DFT results

Q: What does HISS+SOC give for Al2CaTe4 (P4/nbm)?
A: The theoretical band gap is 2.13 eV.